Computed values

r2SCAN+rVV10 predicts that CF4 adsorbed on bare θ-TaN(0001), ending in Ta (coverage 1.12 per nm², intact) (remark: this method missed its lab check; the surface is metastable, as it has a lower form) has a ΔE_ads (negative means binding) of -0.20 eV.
rev-vdW-DF2 gives GaCl on clean Cu(111) (adsorbed without dissociation, 1.14/nm²) (remark: the same calculation in r2SCAN+rVV10 missed its lab check) a ΔE_ads (negative means binding) of -1.38 eV.
RPBE-D3//r2SCAN+rVV10 gives neopentane adsorbed on α-cristobalite SiO2(101) with 4.9 single silanols per nm² (coverage 0.61 per nm², intact) (remark: the same calculation in r2SCAN+rVV10 missed its lab check) a ΔE_ads (negative means binding) of -0.33 eV.
r2SCAN+rVV10 gives Si(OEt)4 adsorbed on fluorinated monoclinic HfO2(-111), with 18.3 F per nm² (adsorbed without dissociation, 0.76/nm²) (remark: not checked against measurements; the surface is metastable, as it has a lower form; a bond of the surface opens) a ΔE_ads (negative means binding) of -1.85 eV.
HSE06-D3//r2SCAN+rVV10 gives trifluoroacetylacetone (enol) adsorbed on Si(100)-(2×1), with one H on each dimer atom (adsorbed without dissociation, 0.85/nm²) (remark: not checked against measurements; at best metastable, as a reacted form is lower in r2SCAN+rVV10) a ΔE_ads (negative means binding) of -0.39 eV.
RPBE-D3//r2SCAN+rVV10 predicts that BCl3 adsorbed on fluorinated bixbyite Y2O3(111), with 3.1 bridging F per nm² (coverage 0.52 per nm², intact) (remark: not checked against measurements) has a ΔE_ads (negative means binding) of -2.37 eV.
r2SCAN+rVV10 predicts that RuCpEt(CO)2 adsorbed on 4H-SiC(0001), with one OH on each top Si atom (coverage 1.02 per nm², intact) (remark: not checked against measurements; an idealized termination) has a ΔE_ads (negative means binding) of -0.64 eV.
ωB97M-V//r2SCAN+rVV10 gives MoOCl4/α-Al2O3(0001) (clean surface) (adsorbed without dissociation, 0.73/nm²) (remark: not checked against measurements; partly dissociated, with a bond stretched by over 18%; a bond of the surface opens) a ΔE_ads (negative means binding) of -2.70 eV.
RPBE gives CH3 adsorbed on Ru(0001), with a quarter layer of O in hcp hollows (2×2) (coverage 0.99 per nm², intact) (remark: not checked against measurements) a ΔE_ads (negative means binding) of -1.35 eV.
r2SCAN+rVV10 predicts that AlEt3 adsorbed on hydroxylated wurtzite ZnO(10-10), with 3.0 terminal OH, 3.0 bridging OH and 3.0 H2O per nm² (coverage 0.75 per nm², intact) (remark: not checked against measurements; counts from the monomer, though the vapour can be largely dimers; a bond of the surface opens) has a ΔE_ads (negative means binding) of -1.84 eV.
r2SCAN+rVV10 predicts that HBr on Ge(100)-(2×1) with each dimer atom capped by a single Cl (adsorbed without dissociation, 0.78/nm²) (remark: not checked against measurements) has a ΔE_ads (negative means binding) of -0.17 eV.
ωB97M-V//r2SCAN+rVV10 gives SiH3Cl adsorbed on β-Si3N4(0001) with 6.0 NH2 and 6.0 NH per nm² (coverage 0.67 per nm², intact) (remark: not checked against measurements) a ΔE_ads (negative means binding) of -0.54 eV.